DFT results

Measurements on unstrained Ni (Fm-3m) find a saturation moment per atom of 0.6 μB (bulk). rev-vdW-DF2 gives hexagonal close-packed Ni (+0.75% shear strain between [0001] and [1-100]) a magnetic moment of 0.61 μB/atom.
PET-OMAD-S (machine-learned potential) gives AuNbN2 (R-3m) (remark: without LO-TO splitting) a highest phonon wavenumber at q = 0 (without LO–TO splitting) of 718 cm^-1.